Q: What does DFT-r2SCAN give for ZrTiSi (I4/mmm)?
A: The formation enthalpy is -0.81 eV/atom.

Q: What does optPBE-vdW give for GaAl4As3N2 (R3m) (remark: doubtful: it includes the strain energy of another functional's geometry)?
A: The formation enthalpy is -0.42 eV/atom.

Q: What does PET-OMat-S (machine-learned potential) give for Ni5In (Cmmm)?
A: The formation enthalpy is -0.02 eV/atom.

Q: What does MACE-MPA-0 (machine-learned potential) give for LaYMn2Fe2P4 (C222)?
A: The formation enthalpy is -0.98 eV/atom.

Task: estimate the DFT-r2SCAN result for Hg5Se2Te3 (I-4m2).
Answer: formation enthalpy -0.21 eV/atom

Q: What does DFT-PBEsol give for Mg2Cd2Zn2Se3S3 (P1)?
A: The formation enthalpy is -0.88 eV/atom.

Q: What does DFT-HSE06 give for Nb3Mo2WB6 (C2)?
A: The formation enthalpy is -0.73 eV/atom.

Q: What does PET-MAD-S 1.6 (machine-learned potential) give for ScIn3GaN5 (R3m)?
A: The formation enthalpy is -0.53 eV/atom.

Task: estimate the vdW-DF2 result for Ta3Nb5AlGaGe2 (P1).
Answer: formation enthalpy -0.16 eV/atom

Task: estimate the DFT-PBEsol result for LiTaOsSi (F-43m).
Answer: formation enthalpy -0.48 eV/atom

Q: What does PET-MAD-S 1.6 (machine-learned potential) give for AlB4As5 (R3m)?
A: The formation enthalpy is -0.06 eV/atom.

Q: What does rVV10 give for HfPt3S3Se5 (Pm)?
A: The formation enthalpy is -0.62 eV/atom.

Task: estimate the DFT (LDA) result for AgScSe2 (R-3m).
Answer: formation enthalpy -1.07 eV/atom

Q: What does DFT-r2SCAN give for delta-yttrium dihydride (Fm-3m)?
A: The formation enthalpy is -0.81 eV/atom.
In the lab, YH2 (Fm-3m) shows a formation enthalpy of -225 kJ/mol.

Q: What does r2SCAN+D3(BJ) give for CaGeIn4S8 (R3m) (remark: doubtful: it includes the strain energy of another functional's geometry)?
A: The formation enthalpy is -0.92 eV/atom.

Q: What does SevenNet-l3i5 (machine-learned potential) give for Rb5AgSOTe (P4mm)?
A: The formation enthalpy is -0.91 eV/atom.

Task: estimate the OFR2 result for Ta3Ru (Pm-3n) (remark: doubtful: it includes the strain energy of another functional's geometry).
Answer: formation enthalpy -0.26 eV/atom

Q: What does PET-OMAD-S (machine-learned potential) give for Al3PN2 (P3m1)?
A: The formation enthalpy is -0.90 eV/atom.

Task: estimate the DFT-r2SCAN result for RbZnAs (P63/mmc).
Answer: formation enthalpy -0.58 eV/atom

Q: What does DFT (LDA) give for AgPt5 (C2/m) (remark: doubtful: it includes the strain energy of another functional's geometry)?
A: The formation enthalpy is 0.02 eV/atom.

Q: What does DFT-PBEsol give for BaZrSb2O8 (P-3m1)?
A: The formation enthalpy is -2.04 eV/atom.

Q: What does DFT-r2SCAN give for InBiSnS (R3m)?
A: The formation enthalpy is -0.19 eV/atom.

Q: What does rMS-RPBEl give for BaMoPO6 (P312) (remark: not the ground state)?
A: The formation enthalpy is -2.10 eV/atom.

Task: estimate the DFT-r2SCAN result for BaZn2GeAl (I4mm).
Answer: formation enthalpy -0.37 eV/atom